Computed values

When the gas-phase dissociation InH(OMe)2 → InH(OMe) + OCH3 is calculated with B2GP-PLYP-D3(BJ)//ωB97X-D3(BJ) (remark: not checked against measurements), the dissociation energy at 0 K is 3.14 eV.
We ran ωB97M-V//ωB97X-D3(BJ) on the gas-phase dissociation Zr(iPr)(OMe)3 → Zr(iPr)(OMe)2 + OCH3 (remark: not checked against measurements) and found that its dissociation energy at 0 K is 5.04 eV.
When the gas-phase dissociation CoCl2(PH3) → CoCl2 + PH3 is calculated with r²SCAN-D4//ωB97X-D3(BJ) (remark: not checked against measurements), the dissociation energy at 0 K is 0.79 eV.
When the vapor-phase elimination of atomic Br from BCl2Br to give BCl2 is calculated with r²SCAN-D4//ωB97X-D3(BJ) (remark: not checked against measurements), the dissociation energy at 0 K is 4.17 eV.
We ran PBE0-D3(BJ)//ωB97X-D3(BJ) on the vapor-phase elimination of atomic O from ReO2(OH) to give ReO(OH) (remark: not checked against measurements) and found that its dissociation energy at 0 K is 6.82 eV.
We ran CCSD(T)//ωB97X-D3(BJ) on the gas-phase dissociation WI2 → WI + I (remark: not checked against measurements) and found that its dissociation energy at 0 K is 3.14 eV.
When the gas-phase dissociation Ga(NEt2)3 → Ga(NEt2)2 + NEt2 is calculated with B2GP-PLYP-D3(BJ)//ωB97X-D3(BJ) (remark: not checked against measurements), the dissociation energy at 0 K is 3.23 eV.
We ran CCSD(T)//ωB97X-D3(BJ) on the vapor-phase elimination of atomic H from SeHCl to give SeCl (remark: not checked against measurements) and found that its dissociation energy at 0 K is 3.01 eV.
When the gas-phase dissociation SiH2FI → SiHFI + H is calculated with r²SCAN-D4//ωB97X-D3(BJ) (remark: not checked against measurements), the dissociation energy at 0 K is 3.66 eV.
When the gas-phase dissociation MeNH2 → CH3 + NH2 (parent molecule: methylamine) is calculated with PBE0-D3(BJ)//ωB97X-D3(BJ) (remark: not checked against measurements), the dissociation energy at 0 K is 3.50 eV.
When the gas-phase dissociation YH(vinyl)2 → Y(vinyl)2 + H is calculated with ωB97M-V//ωB97X-D3(BJ) (remark: not checked against measurements), the dissociation energy at 0 K is 3.20 eV.
We ran ωB97M-V//ωB97X-D3(BJ) on the dissociation of gaseous CF3COOH into CF3CO and OH (parent molecule: trifluoroacetic acid) (remark: not checked against measurements) and found that its dissociation energy at 0 K is 4.67 eV.
When the dissociation of gaseous CuF(OH) into CuF and OH is calculated with PBE0-D3(BJ)//ωB97X-D3(BJ) (remark: not checked against measurements; the double hybrid and the other functionals disagree), the dissociation energy at 0 K is 2.93 eV.
We ran PBE0-D3(BJ)//ωB97X-D3(BJ) on Ru–PH3 bond cleavage in gas-phase Ru(PH3) (remark: not checked against measurements; a species has a lower, rearranged form; an atom's spin-orbit lowering may be too small) and found that its dissociation energy at 0 K is 1.08 eV.
When the gas-phase dissociation SiMeCl → SiCl + CH3 is calculated with PBE0-D3(BJ)//ωB97X-D3(BJ) (remark: not checked against measurements), the dissociation energy at 0 K is 3.04 eV.
We ran r²SCAN-D4//ωB97X-D3(BJ) on the dissociation of gaseous InH3(NH3) into InH3 and NH3 (remark: not checked against measurements) and found that its dissociation energy at 0 K is 0.75 eV.
When the gas-phase dissociation GeMe2I → GeMeI + CH3 is calculated with ωB97M-V//ωB97X-D3(BJ) (remark: not checked against measurements), the dissociation energy at 0 K is 1.72 eV.
When the vapor-phase elimination of atomic H from GeHI to give GeI is calculated with B2GP-PLYP-D3(BJ)//ωB97X-D3(BJ) (remark: not checked against measurements), the dissociation energy at 0 K is 2.65 eV.
We ran CCSD(T)//ωB97X-D3(BJ) on the dissociation of gaseous Ru(C4H6)(CO) into Ru(C4H6) and CO (ligand: butadiene) (remark: not checked against measurements; some of this molecule's thresholds have a large triples correction) and found that its dissociation energy at 0 K is 2.22 eV.
When the gas-phase dissociation iBu → iPr + CH2 (parent molecule: isobutyl radical) is calculated with CCSD(T)//ωB97X-D3(BJ) (remark: not checked against measurements), the dissociation energy at 0 K is 4.09 eV.
When the gas-phase dissociation CF2=C=CF2 → C3F3 + F (parent molecule: tetrafluoroallene) is calculated with B2GP-PLYP-D3(BJ)//ωB97X-D3(BJ) (remark: not checked against measurements), the dissociation energy at 0 K is 5.04 eV.
When the gas-phase dissociation TMDSO → CH3SiH(O)CH3 + SiHMe2 (parent molecule: 1,1,3,3-tetramethyldisiloxane) is calculated with r²SCAN-D4//ωB97X-D3(BJ) (remark: not checked against measurements), the dissociation energy at 0 K is 5.43 eV.
When the vapor-phase elimination of atomic H from RuH3 to give RuH2 is calculated with PBE0-D3(BJ)//ωB97X-D3(BJ) (remark: not checked against measurements), the dissociation energy at 0 K is 2.43 eV.
We ran r²SCAN-D4//ωB97X-D3(BJ) on the gas-phase dissociation InCl(NEt2) → In(NEt2) + Cl (remark: not checked against measurements) and found that its dissociation energy at 0 K is 2.64 eV.
We ran PBE0-D3(BJ)//ωB97X-D3(BJ) on the gas-phase dissociation Mo(cod) → Mo + cod (cod: 1,5-cyclooctadiene) (remark: not checked against measurements) and found that its dissociation energy at 0 K is 1.77 eV.
When the dissociation of gaseous SiF3(O2CH) into SiF3 and O2CH is calculated with r²SCAN-D4//ωB97X-D3(BJ) (remark: not checked against measurements), the dissociation energy at 0 K is 4.98 eV.
When the gas-phase dissociation Co(CO)2(NO)(OH2) → Co(CO)(NO)(OH2) + CO is calculated with PBE0-D3(BJ)//ωB97X-D3(BJ) (remark: not checked against measurements), the dissociation energy at 0 K is 1.23 eV.
When the gas-phase dissociation In(allyl)Me2 → InMe2 + allyl is calculated with ωB97M-V//ωB97X-D3(BJ) (remark: not checked against measurements), the dissociation energy at 0 K is 2.09 eV.
We ran B2GP-PLYP-D3(BJ)//ωB97X-D3(BJ) on the gas-phase dissociation RhCp(CO)(NMe3) → RhCp(CO) + NMe3 (remark: not checked against measurements; a ground state's spin is unsure) and found that its dissociation energy at 0 K is 1.59 eV.
When the gas-phase dissociation TiCl3(StBu) → TiCl2(StBu) + Cl is calculated with r²SCAN-D4//ωB97X-D3(BJ) (remark: not checked against measurements), the dissociation energy at 0 K is 4.28 eV.
We ran CCSD(T)//ωB97X-D3(BJ) on the gas-phase dissociation PH2 → PH + H (remark: not checked against measurements) and found that its dissociation energy at 0 K is 3.24 eV.
We ran ωB97M-V//ωB97X-D3(BJ) on the gas-phase dissociation GeEt3 → GeEt2 + C2H5 (remark: not checked against measurements) and found that its dissociation energy at 0 K is 1.88 eV.